Simulation summary

HSE06 gives orthorhombic lithium lead indium oxide (LiPbInO4) (space group No. 74) a calculated band gap of 2.7 eV.
r2SCAN predicts that tetragonal CoGa4Al intermetallic (space group No. 140) has a calculated band gap of 0.0 eV.